First-principles data

| Compound | System | Theory | Remark | Oxygen K-edge photoabsorption cross section at peak 1 of 2 [Mb] | X-ray absorption cross-section σ at the 2nd of 2 O K-edge peaks [Mb] |
|---|---|---|---|---|---|
| low-density amorphous structure of InGaZnO₄ at 4.75 grams per cubic centimetre | O atom (neighbours Ga at 1.85 Å (which has 4 O), Ga at 1.89 Å (4 O), Zn at 1.91 Å (3 O)), defect-free, melt-quenched sample 2, broadened by 1 eV, energy scale aligned to the experimental peak of ZnO | r2SCAN with a full core hole | not checked against measurements; a learned potential made the glass | 1.69 | 0.55 |